formula, case, method, remark, result
"Co(CO)3(NO) on mono-H-terminated Si(100)-(2×1), both dimer atoms carrying one H each", "coverage 0.85 per nm², intact", RPBE-D3//r2SCAN+rVV10, "not checked against measurements; at best metastable, as a reacted form is lower in r2SCAN+rVV10", "E_slab+ads − E_slab − E_ads,free -0.28 eV"
gas-phase dissociative electron attachment e⁻ + Rh(acac)3 → Rh(acac)2 + acac⁻, acac: acetylacetonato, PBE0-D3(BJ)//ωB97X-D3(BJ), not checked against measurements, thermodynamic threshold energy at 0 K 0.17 eV
solid Sn(tBu)2(C5H4NSe)2 (C5H4NSe has SMILES [Se-]c1ccccn1), "molecular crystal, space group C2, 1 formula unit per primitive cell", rev-vdW-DF2, -, D_calc 1.828 g/cm^3; unique-axis cell parameter 7.208 Å; lowest optic mode frequency at the Brillouin-zone centre 32 cm⁻¹
clean (-111) face of ZrO2 in the monoclinic phase, "surface O atom (bonded to 3 Zr, and to C of the adsorbate; 0.4 Å below the adsorbate-free surface's top heavy atom) beside reacted hexafluorobutadiene (split into C4F4 (on O and Zr) and 2 × F (on Zr)), coverage 0.75 per nm²", r2SCAN ΔSCF on r2SCAN+rVV10 geometries, "its lab check passed, but had no case like this; other products may be lower", O 1s XPS binding energy referred to the vacuum level of the surface before adsorption and calibrated to a single measured peak 537.45 eV; ΔBE(O 1s) vs. the substrate peak 2.30 eV; initial-state component of the O 1s binding energy shift with respect to the substrate line 1.34 eV; relaxation contribution to the O 1s chemical shift with respect to the substrate peak 0.96 eV